DFT results

compound; system; theory; ²⁷Al CQ [MHz]; ∫(ρ↑ − ρ↓) dV over the atom's Voronoi cell [electrons]
aluminum nitride (AlN); sulfur replacing nitrogen neighboring titanium replacing aluminum (SN–TiAl), charge +1, spin 1/2, about Cs symmetry, nucleus: Al with 3 N at 1.85 to 1.86 Å and 1 S at 2.21 Å, 3.79 Å from the atom with the most spin, mean of 2 alike; r2SCAN on HSE06 geometries; 11.3; 0.008